Formula; Case; Theory; Remark; Size of its energy difference between the two domains [eV]
Al_Hf at the 180° domain wall on (100) in polar orthorhombic HfO2 (space group Pca2_1); with the tetragonal pattern reversed and the polar layers in register, charge -1, defect at (0, 0, 0) of the non-polar parent's cell, one defect per 51 Å² of wall; r2SCAN+rVV10; "not checked against measurements; uncorrected for its images' field, which can attract the wall"; 0.004
aluminum replacing hafnium paired with a vacancy of oxygen at the 180-degree domain wall on (010) in polar orthorhombic (Pca21) Hf0.5Zr0.5O2; with the tetragonal pattern reversed and the polar layers in register, which is locally Pbca, cations ordered in planes that alternate along c, charge +1, defect at (0, 0, 0) and (-0.25, -0.25, -0.25) of the non-polar parent's cell, 3-fold O site, one defect per 53 Å² of wall; PBEsol on r2SCAN+rVV10 geometries; "not checked against measurements; the defect partly reverses its neighbours; the defect changes its form as the wall passes; the defect's form is only metastable; uncorrected for its images' field, which can attract the wall"; 0.255
Si_Hf at the 180° domain wall on (100) in polar orthorhombic Hf0.5Zr0.5O2 (space group Pca2_1); with the tetragonal pattern reversed and the polar layers in register, cations ordered in planes that alternate along c, charge 0, defect at (0, 0, 0) of the non-polar parent's cell, one defect per 51 Å² of wall; PBEsol on r2SCAN+rVV10 geometries; "not checked against measurements; the defect partly reverses its neighbours"; 0.014
Si_Hf at the 180° domain wall on (110) in polar orthorhombic HfO2 (space group Pca2_1); with the tetragonal pattern reversed and the polar layers in register, charge 0, defect at (0, 0, 0) of the non-polar parent's cell, one defect per 73 Å² of wall; r2SCAN+rVV10; not checked against measurements; 0.000
Zr_Hf at the 180° domain wall on (100) in polar orthorhombic Hf0.5Zr0.5O2 (space group Pca2_1); with the tetragonal pattern kept and the polar layers in register, cations ordered in planes that alternate along c, charge 0, defect at (0, 0, 0) of the non-polar parent's cell, one defect per 51 Å² of wall; HSE06 on r2SCAN+rVV10 geometries; not checked against measurements; 0.003
yttrium replacing hafnium paired with a vacancy of oxygen at the 180-degree domain wall on (010) in polar orthorhombic (Pca21) HfO2; with the tetragonal pattern reversed and the polar layers in register, which is locally Pbca, charge +1, defect at (0, 0, 0) and (-0.25, -0.25, 0.25) of the non-polar parent's cell, 3-fold O site, one defect per 53 Å² of wall; r2SCAN on r2SCAN+rVV10 geometries; "not checked against measurements; uncorrected for its images' field, which can attract the wall; the defect changes its form as the wall passes"; 0.000
yttrium replacing hafnium paired with a vacancy of oxygen at the 180-degree domain wall on (100) in polar orthorhombic (Pca21) Hf0.5Zr0.5O2; with the tetragonal pattern reversed and the polar layers in register, cations ordered in planes that alternate along c, charge +1, defect at (0, 0, 0) and (0.25, -0.25, -0.25) of the non-polar parent's cell, 3-fold O site, one defect per 51 Å² of wall; PBEsol on r2SCAN+rVV10 geometries; "not checked against measurements; the defect changes its form as the wall passes; uncorrected for its images' field, which can attract the wall"; 0.138
Ti_Hf at the 180° domain wall on (100) in polar orthorhombic HfO2 (space group Pca2_1); with the tetragonal pattern kept and the polar layers in register, charge 0, defect at (0, 0, 0) of the non-polar parent's cell, one defect per 51 Å² of wall; HSE06 on r2SCAN+rVV10 geometries; not checked against measurements; 0.003
strontium replacing hafnium paired with a vacancy of oxygen at the 180-degree domain wall on (010) in polar orthorhombic (Pca21) HfO2; with the tetragonal pattern kept and the polar layers in register, charge 0, defect at (0, 0, 0) and (0.25, -0.25, 0.25) of the non-polar parent's cell, 3-fold O site, one defect per 53 Å² of wall; HSE06 on r2SCAN+rVV10 geometries; "not checked against measurements; the defect partly reverses its neighbours; the defect changes its form as the wall passes"; 0.945
H_O at the 180° domain wall on (100) in polar orthorhombic Hf0.5Zr0.5O2 (space group Pca2_1); with the tetragonal pattern reversed and the polar layers in register, cations ordered in planes that alternate along c, charge +1, defect at (0.25, 0.75, 0.25) of the non-polar parent's cell, 3-fold O site, one defect per 51 Å² of wall; r2SCAN+rVV10; "not checked against measurements; the two domains differ here, though by symmetry they shouldn't; uncorrected for its images' field, which can attract the wall"; 0.053
Mg_Hf at the 180° domain wall on (010) in polar orthorhombic Hf0.5Zr0.5O2 (space group Pca2_1); with the tetragonal pattern kept and the polar layers in register, cations ordered in planes that alternate along c, charge -2, defect at (0, 0, 0) of the non-polar parent's cell, one defect per 53 Å² of wall; HSE06 on r2SCAN+rVV10 geometries; "not checked against measurements; uncorrected for its images' field, which can attract the wall"; 0.003
interstitial O at the 180° domain wall on (010) in polar orthorhombic (Pca21) HfO2; with the tetragonal pattern kept and the polar layers in register, charge -2, defect at (0, 0, 0.5) of the non-polar parent's cell, one defect per 53 Å² of wall; LDA on r2SCAN+rVV10 geometries; "not checked against measurements; the defect partly reverses its neighbours; the defect changes its form as the wall passes; uncorrected for its images' field, which can attract the wall"; 0.001
La_Hf at the 180° domain wall on (100) in polar orthorhombic Hf0.5Zr0.5O2 (space group Pca2_1); with the tetragonal pattern reversed and the polar layers in register, cations ordered in planes that alternate along c, charge -1, defect at (0, 0, 0) of the non-polar parent's cell, one defect per 51 Å² of wall; r2SCAN on r2SCAN+rVV10 geometries; "not checked against measurements; uncorrected for its images' field, which can attract the wall"; 0.002
N in place of O at the head-to-tail 90° domain wall on (011) in polar orthorhombic (Pca21) Hf0.5Zr0.5O2; a twin that exchanges b and c, by the operation (a,c,b), cations ordered in planes that alternate along a, charge -1, defect at (0.25, 0.75, 0.75) of the non-polar parent's cell, 3-fold O site, one defect per 75 Å² of wall; r2SCAN on r2SCAN+rVV10 geometries; "not checked against measurements; the periodic cell distorts the wall's potential step; uncorrected for its images' field, which can attract the wall"; 0.002
yttrium replacing zirconium paired with a vacancy of oxygen at the 180-degree domain wall on (010) in polar orthorhombic (Pca21) ZrO2; with the tetragonal pattern reversed and the polar layers in register, which is locally Pbca, charge +1, defect at (0, 0, 0) and (0.25, -0.25, -0.25) of the non-polar parent's cell, 3-fold O site, one defect per 54 Å² of wall; PBEsol on r2SCAN+rVV10 geometries; "not checked against measurements; the defect partly reverses its neighbours; the defect changes its form as the wall passes; uncorrected for its images' field, which can attract the wall"; 0.138
La_Al at the 180° (11-20) domain wall in wurtzite AlN; the armchair inversion boundary, charge 0, one defect per 107 Å² of wall; HSE06 on r2SCAN+rVV10 geometries; not checked against measurements; 0.000